Task: estimate the r2SCAN result for tetragonal SrSnO3 (space group I4/mcm).
Answer: first-order pressure coefficient of the electronic gap 73.4 meV/GPa, calculated band-gap deformation potential dE_g/d ln V -11.9 eV, calculated direct band gap deformation potential ∂E_g,dir/∂ln V -12.2 eV and bulk modulus under hydrostatic loading 162 GPa

Task: estimate the r2SCAN+rVV10 result for triclinic C18H24CdN10O6 (space group P-1, no. 2).
Answer: first-order pressure coefficient of the electronic gap -112 meV/GPa, calculated band-gap deformation potential dE_g/d ln V 1.84 eV, calculated direct band gap deformation potential ∂E_g,dir/∂ln V 1.65 eV and bulk modulus under hydrostatic loading 16.4 GPa

Task: estimate the r2SCAN result for monoclinic Al2 N4 Sr3 (space group C2/c, no. 15).
Answer: first-order pressure coefficient of the electronic gap 0.9 meV/GPa, calculated band-gap deformation potential dE_g/d ln V -0.09 eV, calculated direct band gap deformation potential ∂E_g,dir/∂ln V -0.26 eV and bulk modulus under hydrostatic loading 101 GPa

Task: estimate the r2SCAN+rVV10 result for monoclinic C7H7CuINO2 (space group P2_1/c, no. 14).
Answer: first-order pressure coefficient of the electronic gap -121 meV/GPa, calculated band-gap deformation potential dE_g/d ln V 1.63 eV, calculated direct band gap deformation potential ∂E_g,dir/∂ln V 1.63 eV and bulk modulus under hydrostatic loading 13.4 GPa